Calculated properties

compound	symmetry	system	theory	remark	result
KCs2BP2	I4/mmm	-	GGA-PBEsol	-	hole eff. mass (directional harmonic avg.) 0.814 m_e
LuAl	Pm-3m	-	r²SCAN	-	bulk modulus B0 72 GPa
Fe3MgSn2	P6/mmm	-	HSE12s	-	net spin moment 1.58 μB/atom
La4SnSe3	I4/mmm	+1.6% [100] uniaxial strain, lateral dimensions fixed	GGA-PBEsol	-	calculated VBM–CBM gap 0.00 eV
Al4NP2As	Pmm2	-1% uniaxial strain along [001]	GGA-PBEsol	doubtful	orientationally averaged electronic relative permittivity εr,∞ 9.206; long-wavelength refractive index n∞ averaged over polarisation directions 3.034
La4Te2Se2H3F	Cm	-	HSE	-	D_calc 6.341 g/cm^3; average nearest-neighbor distance 2.663 Å; a 18.62 Å; cell length b 4.174 Å; cell length c 7.245 Å; cell angle beta (conventional cell) 112.9 degrees
Ga5As4Sb	Imm2	-	GFN1-xTB (tight binding)	-	mean atomic volume 25.0 Å³/atom
Ge3Si	R3m	-	GFN1-xTB (tight binding)	-	mean atomic volume 23.7 Å³/atom
Cu2In	Cmcm	-	GGA-PBEsol	-	N(E) within ~0.2 eV of EF 0.278 states/eV per atom; direction-averaged Drude plasma frequency 7.811 eV; directionally averaged resistivity–mean free path product 9.254 10⁻¹⁶ Ω m²
Fr3TeSe	P-6	-	r2SCAN+rVV10	-	mean atomic volume 49.2 Å³/atom
InGaZnO4	R3m	+1.5% shear strain between [0001] and [11-20]	r²SCAN	-	average nearest-neighbor distance 1.985 Å; min. Zn–1NN distance 1.974 Å; largest Zn–ligand distance in the first coordination shell 1.998 Å
Mg2AsSbO6	R-3	-	r²SCAN	-	D_calc 4.829 g/cm^3; average nearest-neighbor distance 2.022 Å; a 5.262 Å; cell length c 14.68 Å; average of the 6 shortest interatomic distances from the As site 2.159 Å
CaMgAsCl	R-3m	-	HSE06+D3	-	a 4.282 Å; cell length c 37.47 Å; D_calc 2.927 g/cm^3; average nearest-neighbor distance 2.693 Å
In6N3PAs2	P31m	at 4 gigapascals	PET-MAD-S 1.6 (machine-learned potential)	without LO-TO splitting	highest Γ-point phonon frequency 531 cm^-1
Rb2Li2SrP2	R-3m	-	HSE	-	calculated VBM–CBM gap 0.00 eV
TiHf2S4Se2	P-3m1	-	vdW-DF-cx	doubtful: it includes the strain energy of another functional's geometry	ΔHf -1.61 eV per atom